Calculated properties

Within r2SCAN+rVV10 on rev-vdW-DF2 geometries, an ordered monolayer of the phosphonic acid C11H25O3P (R-PO(OH)2 → RPO3H* + ½ H2, R = undecyl) on clean rhodium (111) surface (remark: this kind of calculation missed its lab check) is found to have a grafting density σ with minimum energy per molecule (σ = 3.22, 4.02 or 4.6) of 4.60 molecules/nm².
An ordered monolayer of the thiol C7H8S (R-SH → RS* + H*, R = benzyl, H* on a surface anion) on bare TiO2(110) in the rutile structure was studied in optB88-vdW on rev-vdW-DF2 geometries (remark: this kind of calculation missed its lab check; sensitive to the slab's thickness; at one density or more, not every molecule is bonded to the surface; at one density or more, protons moved, so the layer isn't quite the equation's product), where its grafting density σ with minimum energy per molecule (σ = 2.61, 3.49 or 5.23) equals 3.49 molecules/nm².
An ordered monolayer of the phosphonic acid C6H2F5O3P (R-PO(OH)2 → RPO3H* + ½ H2, R = pentafluorophenyl) on bare RuAl(110) was studied in optB88-vdW on rev-vdW-DF2 geometries (remark: this kind of calculation missed its lab check; r2SCAN+rVV10's magnetism here may be an artefact), where its grafting density σ with minimum energy per molecule (σ = 2.66, 3.19 or 3.99) equals 3.99 molecules/nm².
An ordered monolayer of the carboxylic acid C5H10O2 (R-COOH → RCOO* + ½ H2, R = butyl) on clean iridium (111) surface was studied in rev-vdW-DF2 (remark: this kind of calculation missed its lab check), where its grafting density σ with minimum energy per molecule (σ = 3.93, 4.49 or 5.24) equals 3.93 molecules/nm².